[HSE06 hybrid DFT] C vacancy near the interface of SiO2 on 4H-SiC(11-20), 4H-SiC side of interface 2, depth 6.8 Å, site with 4 Si neighbors (remark: one site in one model): total spin moment in charge state 0 = 0.00 Bohr magnetons, d_min(Si–Si) across the vacancy, q = 0 = 2.71 Å